Calculated properties

Compound	Symmetry	Theory	Result
rhombohedral Eu2PBr	R-3m	r²SCAN+rVV10	interband ε2 averaged over 800–2500 nm 7.8
orthorhombic intermetallic VRhIrZn	Pmm2	r²SCAN	E_form -0.49 eV per atom
GaUBr6	C2/m	r²SCAN+rVV10	average Bader volume per Ga atom 21.4 Å^3; average Bader volume per U atom 18.8 Å^3; average Bader volume per Br atom 38.3 Å^3
monoclinic Bi2MgSnO6 (bismuth magnesium tin oxide)	P2_1/c	r²SCAN	hull distance 41 meV/atom; cohesive energy 4.43 eV per atom; density 8.55 g/cm^3; SOC-corrected formation energy -1.674 eV per atom
tetragonal intermetallic Sc2Al	I4/mmm	r²SCAN	imaginary dielectric function ε2 (interband only) at 0.5 eV 56; imaginary dielectric function ε2 (interband only) at 0.75 eV 46; imaginary dielectric function ε2 (interband only) at 1 eV 36; imaginary dielectric function ε2 (interband only) at 1.25 eV 27; imaginary dielectric function ε2 (interband only) at 1.5 eV 20; imaginary dielectric function ε2 (interband only) at 2 eV 13
monoclinic SrIrO4 (strontium iridium oxide)	C2/c	r²SCAN	shear modulus 29.5 GPa; modulus of elasticity 78.2 GPa; Poisson's ratio 0.32; density 6.33 g/cm^3; bulk modulus (K) 67.9 GPa; elastic anisotropy index Aᵁ 1.5
trigonal Ni2H (nickel hydride)	P-3m1	r²SCAN	net spin moment 0.00 Bohr magnetons per atom
monoclinic C10H14N2NiO6	P2_1	r²SCAN+rVV10	effective DOS Nv (T = 300 K) 4.3e+20 cm^-3; energy separation to the next valence band of the same spin 0.39 eV
tetragonal intermetallic ScZn4	I4/mmm	r²SCAN	cell volume per atom 16.4 Å³/atom
Ca6Zn5Ge	Cmmm	r²SCAN	bulk modulus 39 GPa
triclinic Li2TlReBr8 (lithium thallium rhenium bromide)	P-1	r²SCAN+rVV10	first-neighbor distance r(Li–Br) 2.48 Å; first-neighbor distance r(Re–Br) 2.49 Å; first-neighbor distance r(Tl–Br) 2.93 Å
tetragonal ErCo4B4 (erbium cobalt boride)	P4_2/nmc	r²SCAN	average Bader volume per Er atom 12.7 Å^3; average Bader volume per Co atom 10.1 Å^3; average Bader volume per B atom 8.1 Å^3
cubic Cs2SiBr6	Fm-3m	r²SCAN+rVV10	cell volume per atom 32.7 Å³/atom
tetragonal Ra3Pa2O7 (radium protactinium oxide)	I4/mmm	r²SCAN	net spin moment 0.00 Bohr magnetons per atom
hexagonal DyCuGe (dysprosium copper germanide)	P6_3mc	r²SCAN	number of 4p electrons per germanium atom in filled states 3.4; barycentre of the filled part of the Ge 4p band referenced to the Fermi energy -2.91 eV
triclinic C13H12ClNO2	P-1	r²SCAN+rVV10	bulk modulus 11 GPa
tetragonal Sr2AuAl4Si3 (strontium gold aluminum silicide)	P-4m2	r²SCAN	volume-normalized absorption cross section of a small nanosphere in water (400–700 nm) 14 μm²/μm³; volume-normalized absorption cross section of a small nanosphere in water (700–1350 nm) 4.3 μm²/μm³
PtS2O6F2	P-3	r²SCAN+rVV10	shear modulus 12.7 GPa; modulus of elasticity 32.4 GPa; Poisson's ratio 0.28; density 4.34 g/cm^3; bulk modulus (K) 23.7 GPa; elastic anisotropy index Aᵁ 1.4
orthorhombic intermetallic MgPd3Ag2	Cmmm	r²SCAN	mean Bader effective charge QB of Mg 1.59 e; mean Bader effective charge QB of Pd -0.55 e; mean Bader effective charge QB of Ag 0.03 e
orthorhombic Y2MnN3 (yttrium manganese nitride)	Immm	r²SCAN	electron effective mass along a 0.66 m₀; electron effective mass along c 0.73 m₀; electron effective mass along [010] 1.6 m₀
monoclinic CoB2O4	C2/c	r²SCAN+U	Pugh's ratio B/G 1.87; speed of sound (longitudinal) 8.76 km/s; shear-wave speed cs 4.89 km/s; Debye velocity 5.45 km/s; Debye temperature 815 K; theoretical minimum κL 2.6 W m⁻¹ K⁻¹
monoclinic intermetallic BaIn11Ga	C2/m	r²SCAN	number of 4s electrons per gallium atom in filled states 1.3; barycentre of the filled part of the Ga 4s band referenced to the Fermi energy -5.36 eV; number of 4p electrons per gallium atom in filled states 1.9; barycentre of the filled part of the Ga 4p band referenced to the Fermi energy -3.94 eV
tetragonal Y2NbFeSi2 (yttrium niobium iron silicide)	P-4m2	r²SCAN	net spin moment 0.35 Bohr magnetons per atom
monoclinic GaTaBr6 (gallium tantalum bromide)	C2/m	r²SCAN+rVV10	mdh* 1.6 m₀; effective DOS Nv (T = 300 K) 4.9e+19 cm^-3; valence-band separation Ev1 − Ev2 1.44 eV